According to harmonic transition-state theory on RPBE//rev-vdW-DF2, the reaction Ti(N(CH3)2)2(Cp)* → Ti(N(CH3)2)(Cp)* + N(CH3)2* on Al-terminated γ-TiAl(110) (remark: may include the slab's own magnetism; the program warned about an electronic state) has a decadic logarithm of the forward rate coefficient in s⁻¹ at 200 °C of 9.5, a decadic logarithm of the forward rate coefficient in s⁻¹ at 300 °C of 10.1, a decadic logarithm of the forward rate coefficient in s⁻¹ at 400 °C of 10.6 and a base-10 logarithm of the per-site reverse rate constant in s⁻¹ at 300 °C and unit coverages of 4.4.

At the harmonic transition-state theory on r2SCAN+rVV10//rev-vdW-DF2 level, the Langmuir–Hinshelwood step HI* + O* → OH* + I* on Al/Ni-terminated NiAl(110) (remark: the same calculation in rev-vdW-DF2 missed its lab check on barriers; no saddle, as the path falls straight to the products) shows a log10(kf/s⁻¹) at 200 °C, per site at unit coverages of 11.7, a log10(kf/s⁻¹) at 300 °C, per site at unit coverages of 11.7, a log10(kf/s⁻¹) at 400 °C, per site at unit coverages of 11.6 and a base-10 logarithm of the per-site reverse rate constant in s⁻¹ at 300 °C and unit coverages of 1.1.

According to harmonic transition-state theory on rev-vdW-DF2, the elementary step SiH3OC(CH3)(CHC(CH3)(O))(ads) → acac(ads) + SiH3(ads) on the Mo(111) surface (acac: acetylacetonate) (remark: this method missed its lab check on barriers; a lower, chelated state may have been missed; it probably has a faster way to split; only an estimate, as no saddle converged) has a decadic logarithm of the forward rate coefficient in s⁻¹ at 200 °C of 12.1, a decadic logarithm of the forward rate coefficient in s⁻¹ at 300 °C of 12.2 and a decadic logarithm of the forward rate coefficient in s⁻¹ at 400 °C of 12.3.

At the harmonic transition-state theory on r2SCAN+rVV10//rev-vdW-DF2 level, the reaction CHCHC* → CCHC* + H* on Rh(111) precovered with 4.0 I per nm² (1.01 nm² cell) (remark: the same calculation in rev-vdW-DF2 missed its lab check on clean surfaces' barriers; the slab's lower magnetic state isn't used) shows a decadic logarithm of the forward rate coefficient in s⁻¹ at 200 °C of 5.6, a decadic logarithm of the forward rate coefficient in s⁻¹ at 300 °C of 6.9, a decadic logarithm of the forward rate coefficient in s⁻¹ at 400 °C of 7.8 and a base-10 logarithm of the per-site reverse rate constant in s⁻¹ at 300 °C and unit coverages of 8.7.